formula & space group & functional & result & experimental value \\
\hline
cubic SRO & Pm-3m & PBEsol & magnetization M 0.27 Bohr magnetons per atom & SrRuO3 (orthorhombic perovskite, Pnma): saturation moment per atom = 0.28 μB \\
Ti4Hf2CN & P-3m1 & PBE & formation energy per atom -0.75 eV/atom & - \\